First-principles data

SiH₃CH₃ adsorbed on a silicon-terminated C54 TiSi₂(111) surface already carrying 4.4 CH₃CH(CH₃)O per square nanometer, 1.36 nm² cell by rev-vdW-DF2 (remark: the surface itself rearranges; the layer rearranges into a lower form than its reference; an adsorbed state may be short-lived; the search may have missed a lower arrangement of the layer) → C-H bond length within the adsorbate 1.10 Å, C-Si bond length within the adsorbate 1.88 Å, longest Si-H bond length within the adsorbate 1.50 Å